Computed values

Task: estimate the r2SCAN result for In at the Pt position in Pt₂B (platinum boride) (P6₃/mmc, no. 194) (1 in 16).
Answer: substitution energy -0.4 eV

Task: estimate the HSE06 result for In₃GaAl₂Sb₆ (indium gallium aluminum antimonide) (P2, no. 3).
Answer: theoretical widest gap near the Fermi level 0.872 eV and theoretical gap between filled and empty levels 0.872 eV

Q: What does SCAN+rVV10 give for Sn at the Al position in Na₂Al₂SSe₃ (C2, no. 5) (1 in 8)?
A: The net spin moment of the cell is 1 μB and the largest spin moment on one atom is 0.211 μB.

Task: estimate the PBEsol result for a neutral vanadium-on-Ti antisite in intermetallic TiV₃ (Fm-3m, no. 225) (32-atom cell, V-rich).
Answer: formation energy 0.0 eV